{"compound": "tetragonal Ru2Al3", "space_group": "I4/mmm, tetragonal", "system": "Bi at the Al position (next to 6 Al and 8 Ru), 1 out of 15", "method": "r2SCAN", "lattice constant a [Å]": 3.104, "lattice parameter c [Å]": 14.46, "⟨dNN⟩ (dopant site, 14-fold coordination) [Å]": 2.878, "change in average atomic volume [%]": 3.043}
{"compound": "Ba3SrNb2O9", "space_group": "P-3m1", "system": "Lu substituting for Ba (12-fold site), 1 in 9", "method": "r2SCAN", "remark": "doubtful: the cell's symmetry or starting geometry may have kept it from a lower structure", "lattice constant a [Å]": 5.969, "lattice parameter c [Å]": 7.386, "⟨dNN⟩ (dopant site, 12-fold coordination) [Å]": 2.789, "change in average atomic volume [%]": -3.045}
{"compound": "VZrHfS6", "system": "Ta_V in a sheet, 1 in 4", "method": "r2SCAN", "cell spin magnetic moment [Bohr magnetons]": 4, "largest on-site spin moment [Bohr magnetons]": 1.312}
{"compound": "tetragonal Ag3PdLa4", "space_group": "No. 123", "method": "HSE06", "DOS near EF (about ±0.2 eV) [states/eV per atom]": 0.762}
{"compound": "KReCl4F2", "space_group": "I4/mmm", "method": "r2SCAN", "DOS near EF (about ±0.4 eV) [states/eV per atom]": 0.410, "spin polarisation near the Fermi level [%]": 99.99, "largest on-site spin moment [Bohr magnetons]": 1.647}
{"compound": "orthorhombic Al4CO4", "space_group": "No. 36", "method": "HSE06@PBE", "theoretical band gap [eV]": 5.14}
{"compound": "scheelite ZrGeO4", "method": "HSE06", "theoretical band gap [eV]": 5.83}
{"compound": "hexagonal Al3CoNb2", "space_group": "No. 194", "method": "MACE-MPA-0 (machine-learned potential)", "elastic stiffness c44 [GPa]": 86.82, "Poisson's ratio (Voigt–Reuss–Hill average)": 0.264, "longitudinal sound velocity vl (polycrystalline) [km s⁻¹]": 6.830, "transverse acoustic velocity vT in polycrystalline form [km s⁻¹]": 3.870, "θD from the mean sound velocity [K]": 519.1}